Computed values

Formula & Symmetry & System & Functional & Remark & Result \\
\hline
monoclinic AgSr$_{2}$Zn & P2$_{1}$/m, monoclinic & - & r2SCAN meta-GGA & - & density of electronic states at ε$_{F}$ 0.67 per eV per atom \\
orthorhombic SnTi$_{2}$Zr & Cmcm, orthorhombic & - & r2SCAN meta-GGA & metallic, and in good metals electrons carry most of the heat & B/G 1.96; longitudinal wave speed c$_{L}$ 5.51 km s⁻¹; shear wave velocity 3.04 km s⁻¹; mean acoustic wave velocity 3.38 km s⁻¹; Debye temperature θ$_{D}$ 370 K; minimum lattice thermal conductivity κ$_{min}$ 0.87 W m⁻¹ K⁻¹ \\
tetragonal ScSnY & I4/mmm, tetragonal & - & r2SCAN meta-GGA & - & magnetic moment at the Y site 0.19 μ_B; magnetic moment at the Sc site 0.33 μ_B; magnetic moment at the Sn site -0.05 μ_B \\
trigonal GeSiTa & P3$_{2}$12, trigonal & - & r2SCAN meta-GGA & - & average QTAIM atomic volume of Ta 14.2 Å³; average QTAIM atomic volume of Ge 16.0 Å³; average QTAIM atomic volume of Si 15.4 Å³ \\
orthorhombic B$_{4}$HfTa$_{3}$ & Pmm2, orthorhombic & - & r2SCAN meta-GGA & - & shear modulus μ 212 GPa; Young's modulus (Y) 504 GPa; Poisson's ratio ν 0.19; ρ 13.7 g/cm³; bulk modulus (K) 271 GPa; elastic anisotropy index Aᵁ 0.13 \\
monoclinic CsP$_{3}$Si$_{2}$ & C2/c, monoclinic & - & r2SCAN meta-GGA & - & closest Si–P contact distance 2.24 Å; Cs–Cs nearest-neighbor distance 3.63 Å \\
triclinic O$_{12}$Rb$_{2}$Si$_{4}$U & P$\bar{1}$, triclinic & - & r2SCAN meta-GGA & - & conduction-band density-of-states effective mass 36 m_e; conduction-band effective DOS at 300 K 5.4e+21 cm^-3; ΔE to next CB 0.00 eV; valence-band density-of-states effective mass 21 m_e; effective density of states in the valence band at 300 K 2.4e+21 cm^-3; energy separation between the two highest valence bands 0.00 eV \\
tetragonal AlIn$_{3}$Sr & I4mm, tetragonal & - & r2SCAN meta-GGA & - & unsigned quadrupole coupling constant (QCC) of Al 2.70 MHz; highest NQR transition frequency for Al 0.810 MHz \\
cubic GaMo$_{4}$S$_{4}$Te$_{4}$ & F$\bar{4}$3m, cubic & - & r2SCAN meta-GGA & - & ΔE$_{f}$ -0.65 eV per atom \\
rhombohedral HfLaP$_{2}$ & R$\bar{3}$m, rhombohedral & - & r2SCAN meta-GGA & - & volume 22.1 Å^3/atom \\
ullmannite nickel antimony sulfide & - & Mössbauer signal from 121Sb nuclei & r2SCAN meta-GGA & - & isomeric shift of Sb referred to InSb -2.46 mm/s; antimony nuclear quadrupole coupling e²Qq -13.83 mm/s; electric field gradient V$_{zz}$ at Sb 31.5 ×10²¹ V/m²; electric field gradient asymmetry η at the antimony nucleus 0.00 \\
monoclinic I$_{6}$UV & C2/m, monoclinic & - & HSE06 hybrid DFT & - & calculated minimum direct energy gap 2.42 eV \\
monoclinic OP$_{2}$S$_{3}$Sc$_{6}$ & C2/m, monoclinic & - & r2SCAN meta-GGA & - & hyperbolic window width 0.00 eV; mean ε2 over 800–2500 nm (interband only, no Drude term) 21 \\
orthorhombic CuGe$_{2}$Sr$_{3}$ & Pnma, orthorhombic & - & r2SCAN meta-GGA & - & volume 29.0 Å^3/atom \\
Ag3AsO4 & R3c & - & r²SCAN + spin-orbit coupling & - & valence-band spin splitting 6 meV; valence-band linear Rashba/Dresselhaus spin-splitting coefficient 0.08 eV Å; conduction-band spin splitting 0.00 meV \\
cubic HfK$_{2}$O$_{6}$Te & Fm$\bar{3}$m, cubic & - & r2SCAN meta-GGA & - & calculated band gap 3.23 eV \\